Computed values

Within r2SCAN+rVV10, diamond(111), with one H on each top C atom, after adsorbing 1.1 HCl per nm² (0.88 nm² surface cell) (remark: a rebuilt layer, which a real surface needn't reach; from a provisional projection) is found to have a mean H-C ICOHP for added hydrogen bonded to 1 C of -10.28 eV and an ICOBI bond index of the H–C bonds, averaged over added H with C coordination number 1 of 0.85.